Simulation summary

rock-salt magnesium selenide, under biaxial strain of +2.4% in the (111) plane
functional: HSE06@PBE
calculated bandgap energy: 2.40 eV
measured: unstrained MgSe (zinc blende, F-43m): band gap 4.05 eV (300 K)